We ran RPBE//rev-vdW-DF2 on acac dissociation from adsorbed Ir(acac)(CO)2 into Ir(CO)2* + acac* on Al-precovered Ir(211) (4.4 Al/nm²) (1.82 nm² cell, acac: acetylacetonate) (remark: an adsorbed state may be short-lived; no saddle, as the path falls straight to the products) and found that its maximum energy along the proposed reaction path, relative to the adsorbed reactant is 0.31 eV.
We ran rev-vdW-DF2 on the reaction Rh(acac)(cod)* → Rh(cod)* + acac* on Rh(211) precovered with 5.6 Al per nm² (1.78 nm² cell, acac: acetylacetonate, cod: 1,5-cyclooctadiene) (remark: this method missed its lab check on clean surfaces' barriers; it may split as it lands; no saddle was found on the path) and found that its maximum energy along the proposed reaction path, relative to the adsorbed reactant is 0.00 eV.
We ran RPBE//rev-vdW-DF2 on the cleavage of Si3H8* into SiH3SiH2SiH2* and H* on the (111) face of Ni/Si-terminated NiSi predosed with 0.6 iPr-dad per square nanometre (1.54 nm² cell, iPr-dad: 1,4-diisopropyl-1,4-diazabutadiene) (remark: an adsorbed state may be short-lived; getting through the layer probably has a higher barrier; no saddle, as the path falls straight to the products; the reactant is unbound in this method, so this means little) and found that its maximum energy along the proposed reaction path, relative to the adsorbed reactant is 0.18 eV.
We ran optB88-vdW//rev-vdW-DF2 on the reaction Ru(dmbd)(CO)3* → Ru(dmbd)(CO)2* + CO* on Ru(10-15) precovered with 5.9 NH per nm² (1.69 nm² cell, dmbd: 2,3-dimethylbutadiene) (remark: the same calculation in rev-vdW-DF2 missed its lab check on clean surfaces' barriers; the layer rearranges into a higher form than its reference, and a lower one may exist; an adsorbed state may be short-lived; the barrier may be far too high, as the path may not begin at the reactant's lowest pose; the search may have missed a lower arrangement of the layer; the barrier may be far too high, as the top wasn't joined to the reactant; no saddle, as the path falls straight to the products) and found that its maximum energy along the proposed reaction path, relative to the adsorbed reactant is 0.57 eV.
When the reaction SiH3CH3* → SiH2CH3* + H* on Si-terminated CoSi2(111) precovered with 6.3 CH2CHCH2 per nm² (1.12 nm² cell) is calculated with RPBE//rev-vdW-DF2 (remark: the surface itself rearranges; the search may have missed a lower arrangement of the layer; no saddle was found on the path; the reactant is unbound in this method, so this means little), the maximum energy along the proposed reaction path, relative to the adsorbed reactant is 2.69 eV.
When the reaction CuI* → Cu* + I* on Al-terminated θ-CuAl2(001) precovered with 19.2 H per nm² (1.46 nm² cell) is calculated with RPBE//rev-vdW-DF2 (remark: the layer rearranges into a higher form than its reference, and a lower one may exist; no saddle was found on the path), the maximum energy along the proposed reaction path, relative to the adsorbed reactant is 0.70 eV, the peak energy of the proposed pathway relative to the adsorbed products at infinite separation is 0.50 eV, the apparent activation energy along the proposed path, relative to the reactant in the gas phase is -1.72 eV and the gas-referenced peak energy of the proposed pathway relative to that on the bare surface is 0.41 eV.
We ran rev-vdW-DF2 on the reaction Rh(CH2CHCH2)(CO)2* → Rh(CH2CHCH2)(CO)* + CO* on Si-terminated MnP-type RhSi(011) (axes b < a < c) precovered with 12.6 H per nm² (1.58 nm² cell) (remark: this method missed its lab check on clean surfaces' barriers; the layer rearranges into a higher form than its reference, and a lower one may exist; the surface itself rearranges; no saddle was found on the path) and found that its maximum energy along the proposed reaction path, relative to the adsorbed reactant is 1.13 eV.
When the reaction Al(CH3CH(CH2)CH3)(Cp)* → Al(Cp)* + CH3CH(CH2)CH3* on Al-terminated D023-ZrAl3(110) is calculated with optB88-vdW//rev-vdW-DF2 (remark: the same calculation in rev-vdW-DF2 missed its lab check; no saddle, as the path falls straight to the products), the maximum energy along the proposed reaction path, relative to the adsorbed reactant is 0.07 eV.
We ran r2SCAN+rVV10//rev-vdW-DF2 on the reaction Hf(NH)F2* → Hf(HF)NF* on Hf/N-terminated HfN(100) (remark: the same calculation in rev-vdW-DF2 missed its lab check; probably too high; no saddle, and the path may rise further) and found that its maximum energy along the proposed reaction path, relative to the adsorbed reactant is 2.70 eV.
We ran r2SCAN+rVV10//rev-vdW-DF2 on the reaction Ti(N(CH3)2)4* → Ti(N(CH3)2)3* + N(CH3)2* on Si/Ti-terminated C54-TiSi2(131) (axes a < b < c) (remark: the same calculation in rev-vdW-DF2 missed its lab check; no saddle, as the path falls straight to the products) and found that its maximum energy along the proposed reaction path, relative to the adsorbed reactant is 0.20 eV and its apparent activation energy along the proposed path, relative to the reactant in the gas phase is -2.90 eV.
When the reaction AlH3(N(CH3)3)* → AlH3* + N(CH3)3* on Al/Ni-terminated NiAl(110) precovered with 3.2 PF3 per nm² (0.94 nm² cell) is calculated with optB88-vdW//rev-vdW-DF2 (remark: the same calculation in rev-vdW-DF2 missed its lab check on clean surfaces' barriers; no saddle was found on the path), the maximum energy along the proposed reaction path, relative to the adsorbed reactant is 1.03 eV and the apparent activation energy along the proposed path, relative to the reactant in the gas phase is -1.02 eV.
When the reaction AlH3(N(CH3)3)* → AlH2(N(CH3)3)* + H* on Al-terminated γ-TiAl(110) precovered with 6.6 I per nm² (1.37 nm² cell) is calculated with RPBE//rev-vdW-DF2 (remark: the layer rearranges into a higher form than its reference, and a lower one may exist; it may split as it lands; the surface itself rearranges; may include a further rebuilding of the surface; no saddle was found on the path; the reactant is unbound in this method, so this means little; the top lies below the separated reactants or products), the maximum energy along the proposed reaction path, relative to the adsorbed reactant is -0.02 eV.